First-principles data

* *Zn(C2H5)Cl → *Zn(C2H5) + *Cl over Ir(111): optB88-vdW//rev-vdW-DF2 (remark: this method puts whole depositions too far uphill; a bond is so stretched that an adsorbate may be little more than its pieces) reaction energy with each species adsorbed separately -0.13 eV
* bond scission of adsorbed CHCC that gives CH* and C2* on the Al-terminated (110) surface of Al3Ti: rev-vdW-DF2 (remark: not checked against measurements) reaction energy with each species adsorbed separately 0.71 eV
* step in which adsorbed IrCl(CO)3 and adsorbed AlH3 react to give adsorbed Ir(CO)3 and adsorbed AlH3Cl on Al/Ir-terminated IrAl(110): rev-vdW-DF2 (remark: this method puts whole depositions too far uphill; a bond is so stretched that an adsorbate may be little more than its pieces) reaction energy with each species adsorbed separately -1.01 eV
* transfer of one hydrogen atom from adsorbed AlH(N(CH3)2) to the Al/Ni-terminated NiAl(110) surface (leaving adsorbed Al(N(CH3)2)): r²SCAN+rVV10//rev-vdW-DF2 (remark: this method puts whole depositions too far uphill) reaction energy with each species adsorbed separately -0.06 eV
* the reaction Ta(NH)Cl4* → TaNCl4* + H* on N-terminated ε-TaN(10-11): r²SCAN+rVV10//rev-vdW-DF2 (remark: this method puts whole depositions too far uphill; a bond is so stretched that an adsorbate may be little more than its pieces) reaction energy with each species adsorbed separately 0.34 eV
* α-cristobalite SiO2(101) (Si-H coverage 4.9 nm⁻²), reaction Si-H* + Ru(tmm)(CO)3 → Si-Ru(CO)3(tmm·H)* (Ru(tmm)(CO)3 = tricarbonyl(trimethylenemethane)ruthenium), supercell area of 1.63 nm²: ωB97M-V//r²SCAN+rVV10 (remark: not checked against measurements) reaction energy before product desorption, relative to the separated reactants -0.63 eV
* the reaction Ru(cyclo[CH2CHCHCHCHCH])(CO)3* → Ru(CO)3* + cyclo[CH2CHCHCHCHCH]* on Ru(0001): r²SCAN+rVV10//rev-vdW-DF2 (remark: this method puts whole depositions too far uphill) reaction energy with each species adsorbed separately -1.06 eV
* decomposition of adsorbed CH3CHC to adsorbed CH2CHC and adsorbed H on the silicon-terminated (10-11) face of hexagonal MoSi2: r²SCAN+rVV10//rev-vdW-DF2 (remark: not checked against measurements) reaction energy with each species adsorbed separately 0.01 eV
* amorphous MoO3, OH coverage 4.1 nm⁻² (native MoOx model), reaction Ru(tmm)(CO)3 → Ru(tmm)(CO)2* + CO (Ru(tmm)(CO)3 = tricarbonyl(trimethylenemethane)ruthenium) at a full inhibitor layer of acetic acid (bound by AcOH + OH* → C2H3O2* + H2O; 4.1 per nm²), less one molecule per cell,, supercell area of 1.46 nm²: rev-vdW-DF2//r²SCAN+rVV10 (remark: not checked against measurements; a structure isn't fully relaxed; one patch of a glass that a learned potential made; the reference layer relaxed to a lower form) reaction energy before product desorption, relative to the separated reactants 0.61 eV
* bare Mo(110), reaction MoCl5 → MoCl4* + Cl* at a full inhibitor layer of acetic acid (bound by AcOH → C2H3O* + O* + ½ H2; 3.9 per nm²), less one molecule per cell,, 1.54 nm² cell: rev-vdW-DF2//r²SCAN+rVV10 (remark: not checked against measurements; its electronic state is in doubt; the inhibitors move aside, over an unknown barrier) reaction energy before product desorption, relative to the separated reactants -4.15 eV
* bare surface of amorphous HfO2, reaction Hf(NMe2)4 → Hf(NMe2)3* + NMe2* (dissociative adsorption), simulation cell of area 1.19 nm²: rev-vdW-DF2//r²SCAN+rVV10 (remark: not checked against measurements; one patch of a glass that a learned potential made) E(product) − E(separated reactants) -2.65 eV, reaction energy (from the separated reactants to the product, at the best site found) -3.88 eV
* clean GaN(0001) 2x2, Ga adatom model, reaction SiH4(g) → SiH3* + H* (dissociative adsorption; SiH3 goes to the Ga adatom and H to the Ga rest atom) at an adatom and the nearest rest atom (bare Ga and bare Ga), surface supercell of 1.05 nm²: RPBE//r²SCAN+rVV10 (remark: not checked against measurements; other bonds change too; the product isn't quite the equation's) E(product) − E(separated reactants) -0.57 eV
* W(110) + 0.9 Cl nm⁻² (terrace), etch step *WOCl2 + *Cl → WOCl3(g) (the W is an adatom, and takes Cl from the terrace), cell area 1.13 nm²: RPBE//r²SCAN+rVV10 (remark: not checked against measurements; the open-shell product is less sure) energy of reaction with the products at infinite separation 3.70 eV, reaction energy of the product desorption step 2.60 eV, desorption energy of the gaseous product from its lowest adsorbed form found 2.87 eV
* the reaction Ti(CH3)Cl* → TiCl* + CH3* on Si-terminated C49-TiSi2(021) (axes a < c < b): RPBE//rev-vdW-DF2 (remark: this method puts whole depositions too far uphill) reaction energy with each species adsorbed separately -0.78 eV
* a-Si3N4 slab terminated by NH2 (4.3 nm⁻²) and NH (4.3 nm⁻²), reaction [C6H5S]* + Ru(tmm)(CO)3 → [C6H5S]Ru(tmm)(CO)2* + CO (Ru(tmm)(CO)3 = tricarbonyl(trimethylenemethane)ruthenium) at a full inhibitor layer of benzenethiol (bound by PhSH + NH2* → C6H5S* + NH3; 3.4 per nm²), less one molecule per cell,, supercell area of 1.16 nm²: optB88-vdW//r²SCAN+rVV10 (remark: not checked against measurements; its edge-sharing tetrahedra may be unusually reactive; one patch of a glass that a learned potential made; the slab has a lower form) reaction energy before product desorption, relative to the separated reactants 1.38 eV, reaction energy including product desorption, relative to the separated reactants 1.40 eV
* surface decomposition of CH2NH* to CHNH* + H* on the Si termination of Mo3Si(110): rev-vdW-DF2 (remark: not checked against measurements) reaction energy with each species adsorbed separately 0.45 eV
* the reaction Pt(CH2CHCH2)(CH2CCH2)* → Pt(CH2CHCH2)* + CH2CCH2* on Pt(111): rev-vdW-DF2 (remark: this method puts whole depositions too far uphill) reaction energy with each species adsorbed separately -0.05 eV
* 2×1 reconstruction of the clean Ge(001) surface, reaction GeH2(g) → GeH2* (addition to dangling bonds; the Ge atom bridges the two sites) at neighbouring atoms of two dimers in one row (bare Ge and bare Ge), surface supercell of 2.56 nm²: HSE06-D3(BJ)//r²SCAN+rVV10 (remark: not checked against measurements) E(product) − E(separated reactants) -2.48 eV
* the reaction CHCHC* → CHCC* + H* on Al-terminated Al3Ta(110): rev-vdW-DF2 (remark: not checked against measurements) reaction energy with each species adsorbed separately 0.34 eV
* surface decomposition of SiF2I* to SiFI* + F* on the Si termination of NiSi2(111): RPBE//rev-vdW-DF2 (remark: not checked against measurements) reaction energy with each species adsorbed separately 0.13 eV
* SiF2I(ads) → SiF2(ads) + I(ads) on Si-terminated tetragonal WSi2(112): rev-vdW-DF2 (remark: not checked against measurements) reaction energy with each species adsorbed separately -0.38 eV
* hydroxylated tetragonal SrTiO3(001), SrO-ended, with 3.3 OH that bridge two Sr and 3.3 lattice OH per nm², etch step *Sr + *OH + HF(g) → *Sr-F + H2O(g) (HF turning OH into H2O, with its F going to Sr), cell area 1.21 nm²: RPBE//r²SCAN+rVV10 (remark: not checked against measurements; the surface is metastable, as it has a lower form) reaction energy at infinite separation of both reactants and products -0.39 eV, reaction energy from the separated reactants to the separated products, at the best site found -0.82 eV, final-state energy before desorption, relative to the separated reactants -1.08 eV
* reaction SiCH3* → CH3* + Si* on Si-terminated TiSi(210) (axes b < c < a): optB88-vdW//rev-vdW-DF2 (remark: not checked against measurements) reaction energy with each species adsorbed separately 0.32 eV
* Si(100)-(2×1):F with one F per dimer atom, etch step (*Si)2SnF2 + F2(g) → (*Si)SnF3 + *SiF (F2 breaking the Sn-Si back bond; once the site has reacted with 1 F2; Sn in place of the reacting Si atom), in-plane cell area of 1.18 nm²: HSE06-D3(BJ)//r²SCAN+rVV10 (remark: not checked against measurements) energy change on forming the product from the separated reactants -6.15 eV
* the reaction NH3* + F* → NH2* + HF* on Rh(111): rev-vdW-DF2 (remark: not checked against measurements) reaction energy with each species adsorbed separately 0.34 eV
* the reaction CHOH* → CH* + OH* on Si-terminated ZrSi2(021) (axes c < a < b): rev-vdW-DF2 (remark: not checked against measurements) reaction energy with each species adsorbed separately -2.05 eV
* surface dissociation step CHCCHCC* + * → CCCHCC* + H* on Al/Co-terminated CoAl(110): r²SCAN+rVV10//rev-vdW-DF2 (remark: not checked against measurements; the slab's lower magnetic state isn't used) reaction energy with each species adsorbed separately 0.20 eV
* the reaction cyclo[CH2CH2CH2CH2CH2CH2]* → cyclo[CH2CH2CH2CH2CH2CH]* + H* on Cu(111): rev-vdW-DF2 (remark: not checked against measurements) reaction energy with each species adsorbed separately 0.96 eV
* elementary step CH3CH2CH3* → CH3CH2CH2* + H* on the Ni-terminated (100) surface of δ-Ni2Si (axes b < a < c): rev-vdW-DF2 (remark: not checked against measurements) reaction energy with each species adsorbed separately 0.39 eV
* Cl loss from adsorbed MoO2(NH2)Cl2 to give MoO2(NH2)Cl* and Cl* on β-Mo2N(001) with Mo/N termination: RPBE//rev-vdW-DF2 (remark: this method puts whole depositions too far uphill) reaction energy with each species adsorbed separately -0.93 eV
* surface decomposition of CH3OH* to CH3O* + H* on the Si termination of Mo5Si3(110): rev-vdW-DF2 (remark: not checked against measurements) reaction energy with each species adsorbed separately -1.18 eV
* amorphous Al2O3 with 7.2 OH per nm², reaction [C6H6N]* + MoOCl4 → Cl* + [C6H6N]MoOCl3 at a full inhibitor layer of aniline (bound by aniline + OH* → C6H6N* + H2O; 4.5 per nm²), less one molecule per cell,, 1.11 nm² cell: HSE06-D3(BJ)//r²SCAN+rVV10 (remark: not checked against measurements; its electronic state is in doubt; one patch of a glass that a learned potential made; the slab has a lower form) reaction energy including product desorption, relative to the separated reactants -0.35 eV